Crystal & Space group & Method & Mean Te–neighbor distance (2 nearest neighbors) [angstrom] \\
\hline
Ga2Al2Te5Se & P1, no. 1 & HSE & 2.638 \\
Sn2Ge2Te7Se & P1, no. 1 & GGA-PBEsol & 2.704 \\
InAlTe3 & C2/m, no. 12 & r²SCAN+D3(BJ) & 2.706 \\